When an ordered monolayer of the phosphonic acid C12H27O3P (R-PO(OH)2 → RPO3H* + ½ H2, R = dodecyl) on bare Cu(111) is calculated with r2SCAN+rVV10 on rev-vdW-DF2 geometries (remark: this kind of calculation missed its lab check), the packing density with the lowest energy per molecule among 3.64, 4.55 and 5.21 is 3.64 molecules/nm². When an ordered monolayer of the carboxylic acid C12H24O3 (R-COOH → RCOO* + H*, R = 11-hydroxyundecyl, H* on a surface anion) on clean Cu₂O(111) is calculated with rev-vdW-DF2 (remark: this kind of calculation missed its lab check; a non-stoichiometric surface may be more stable; at one density or more, not every molecule is bonded to the surface; at one density or more, protons moved, so the layer isn't quite the equation's product; at one density or more, includes a rearrangement of the surface), the surface coverage giving the lowest energy per molecule, out of 3.23 and 4.84 is 3.23 molecules/nm². When an ordered monolayer of the thiol C4H10S (R-SH → RS* + H*, R = butyl, H* on a surface anion) on clean monoclinic HfO₂(1̄11) is calculated with rev-vdW-DF2 (remark: this kind of calculation missed its lab check; at one density or more, protons moved, so the layer isn't quite the equation's product), the surface coverage giving the lowest energy per molecule, out of 2.29 and 4.58 is 2.29 molecules/nm². When an ordered monolayer of the sulfonic acid C12H26O3S (R-SO3H → RSO3* + H*, R = dodecyl, H* on a surface anion) on bare α-Al2O3(0001) is calculated with optB88-vdW on rev-vdW-DF2 geometries (remark: this kind of calculation missed its lab check), the packing density with the lowest energy per molecule among 2.56, 3.41 and 5.11 is 3.41 molecules/nm². We ran rev-vdW-DF2 on an ordered monolayer of the thiol C12H26S (R-SH → RS* + ½ H2, R = dodecyl) on clean TiN(100) (remark: this kind of calculation missed its lab check) and found that its packing density with the lowest energy per molecule among 3.2, 3.74 and 4.48 is 4.48 molecules/nm². When an ordered monolayer of the phosphonic acid C11H25O3P (R-PO(OH)2 → RPO3H* + ½ H2, R = undecyl) on bare Co(0001) is calculated with optB88-vdW on rev-vdW-DF2 geometries (remark: this kind of calculation missed its lab check), the packing density with the lowest energy per molecule among 3.17, 3.81 and 4.76 is 4.76 molecules/nm².